Computed values

One Br atom captured by the W monovacancy in WN (tungsten mononitride) (space group Pm-3m) was studied in PBEsol on rescaled r2SCAN geometries (remark: not checked against measurements; the lowest interstitial has a host atom off its site, which may take a high barrier to reach; in the undisturbed crystal it would dissolve less, bind to vacancies much more strongly and perhaps move faster; the small cell strains the interstitial, raising its energy), where its log10 of the vacancies per host atom needed to trap half of the Br (100 °C) equals -60.5, its log10 of the vacancies per host atom needed to trap half of the Br (400 °C) equals -33.6 and its log10 of the vacancies per host atom needed to trap half of the Br (800 °C) equals -21.1.

Br trapped at a vacancy of Al in PtAl2 (space group Fm-3m) was studied in RPBE on rescaled r2SCAN geometries (remark: not checked against measurements; the lowest interstitial has a host atom off its site, which may take a high barrier to reach; in the undisturbed crystal it would dissolve less, bind to vacancies much more strongly and perhaps move faster), where its log10 of the vacancies per host atom needed to trap half of the Br (100 °C) equals -12.1, its log10 of the vacancies per host atom needed to trap half of the Br (400 °C) equals -6.5 and its log10 of the vacancies per host atom needed to trap half of the Br (800 °C) equals -3.9.